First-principles data

Cu3AgBr4 (P-43m)
functional: r²SCANh
remark: doubtful: it includes the strain energy of another functional's geometry
energy of mixing from CuBr and AgBr in the F-43m structure: 10.55 meV/atom

CuAgBr2 (P-4m2)
functional: r²SCAN+D3(BJ)
remark: doubtful: it includes the strain energy of another functional's geometry
energy of mixing from CuBr and AgBr in the F-43m structure: 4.955 meV/atom